{"formula": "NiRbO2", "sg": "P-1, #2", "xc": "r2SCAN", "density ρ [g/cm³]": 4.52, "energy above the convex hull of competing phases [meV/atom]": 42, "cohesive energy (E_coh) [eV atom⁻¹]": 4.06}
{"formula": "ZrNb2N2", "sg": "P63/mmc", "case": "(20-21) surface", "xc": "PBEsol", "specific surface energy [J/m²]": 2.44}
{"formula": "V4NaO8", "sg": "P41, #76", "xc": "r²SCAN+U", "density ρ [g/cm³]": 4.05, "energy above the convex hull of competing phases [meV/atom]": 46}
{"formula": "PbW3", "sg": "P4/nmm, #129", "xc": "r2SCAN", "density ρ [g/cm³]": 16.26, "energy above the convex hull of competing phases [meV/atom]": 53, "cohesive energy (E_coh) [eV atom⁻¹]": 6.63, "total DOS at the Fermi energy [per eV per atom]": 0.43}